AlB2-type ZrB2 (P6/mmm) (-2.4% biaxial strain in the (11-20) plane) was studied in PBEsol, where its strain along the (112̄0) plane normal equals 0.820 %.

Within PBEsol, Ga₃Li (Pm3̄m, cubic) is found to have an atomic volume of 16 A^3/atom.